Calculations on PtY2(001) surface (space group Pnma) (17.4-Å-thick slab) with GGA-PBEsol yield an average DOS within approximately ±0.4 eV of the Fermi level of 0.958 states/eV per atom.
Calculations on a neutral Te vacancy (VTe) (3-fold site) in SnTi4Te8 (space group I-4m2) (supercell size: 26 atoms) with GGA-PBEsol yield an average DOS within approximately ±0.4 eV of the Fermi level of 0.701 states/eV per atom, a DOS spin polarization near E_F of 11.60 %, a cell spin magnetic moment of 4.497 μB and a maximum atom-resolved spin moment of 0.631 μB.
With GGA-PBEsol, we obtain for a substitutional Sn impurity at the Al site (SnAl) (14-fold site) in Al8Cu4Ca (space group C2/m) (substituted fraction x = 1/16) an average DOS within approximately ±0.4 eV of the Fermi level of 0.259 states/eV per atom.
With PBEsol+SOC, we obtain for a substitutional Sr impurity at the U site (SrU) (18-fold site) in Co4UB (space group P6/mmm) (substituted fraction x = 1/6) (remark: doubtful) an average DOS within approximately ±0.4 eV of the Fermi level of 1.256 states/eV per atom, a cell spin magnetic moment of 6.872 μB, a maximum atom-resolved spin moment of 1.136 μB and a maximum magnitude of the site-projected orbital moment of 0.738 μB.
Calculations on a neutral W vacancy (VW) in MoW4O12 (space group I4/mmm) (supercell size: 34 atoms) with DFT-LDA yield an average DOS within approximately ±0.4 eV of the Fermi level of 0.265 states/eV per atom, a DOS spin polarization near E_F of -5.21 % and a maximum atom-resolved spin moment of 1.486 μB.
Calculations on TaB (space group P2_1/m) with r²SCAN yield an average DOS within approximately ±0.4 eV of the Fermi level of 0.206 states/eV per atom.
With GGA-PBEsol, we obtain for a neutral Ru vacancy in RuCuZn2 (space group P4/mmm) (32-atom cell) an average DOS within approximately ±0.4 eV of the Fermi level of 0.390 states/eV per atom.
Calculations on a substitutional Ta impurity at the Sc site (TaSc) (14-fold site) in Cu2CoSc3 (space group P4/mmm) (substituted fraction x = 1/12) with GGA-PBEsol yield an average DOS within approximately ±0.4 eV of the Fermi level of 0.834 states/eV per atom, a cell spin magnetic moment of 0.000 μB and a maximum atom-resolved spin moment of 0.000 μB.
With DFT-LDA, we obtain for a substitutional Sc impurity at the Ti site (ScTi) in Ga6Ti (space group P6_3/mmc) (substituted fraction x = 1/6) an average DOS within approximately ±0.4 eV of the Fermi level of 0.394 states/eV per atom.
With r²SCAN+SOC, we obtain for Sn8AgAu4Pd3 (space group P-3m1) an average DOS within approximately ±0.4 eV of the Fermi level of 0.355 states/eV per atom.
Calculations on cubic Laves phase Ni2Zr with r²SCAN yield an average DOS within approximately ±0.4 eV of the Fermi level of 0.967 states/eV per atom.
Calculations on a neutral Ge vacancy (site 2 of 12) in Ge6C (space group R3m) (42-atom cell) with r²SCAN+rVV10 yield an average DOS within approximately ±0.4 eV of the Fermi level of 0.175 states/eV per atom.
With r²SCAN, we obtain for a substitutional Cd impurity at the Al site (CdAl) (next to 8 Cu and 4 Mn) in Al2ZnCu4Mn (space group P4/mmm) (substituted fraction x = 1/8) (remark: doubtful: it relaxed to a cell whose proportions differ from the given one's by over 8%) an average DOS within approximately ±0.4 eV of the Fermi level of 0.292 states/eV per atom, a DOS spin polarization near E_F of -15.13 %, a cell spin magnetic moment of 16.21 μB and a maximum atom-resolved spin moment of 3.944 μB.
With GGA-PBEsol, we obtain for neutral antisite P on the Al sublattice (PAl) in Al2Ti6P (space group P-62m) (supercell size: 54 atoms) an average DOS within approximately ±0.4 eV of the Fermi level of 0.923 states/eV per atom.
Calculations on a neutral Ta vacancy (next to 8 Ta) in Ta5Rh (space group Cmmm) (36-atom cell) with GGA-PBEsol yield an average DOS within approximately ±0.4 eV of the Fermi level of 0.819 states/eV per atom.
Calculations on Sc5Sb3PSe (space group Cm) with MS0 yield an average DOS within approximately ±0.4 eV of the Fermi level of 0.262 states/eV per atom.